Calculated properties

In5Te6 in C2/m, monoclinic
functional: r²SCAN+SOC
DOS within ~0.4 eV of EF: 0.260 states/eV per atom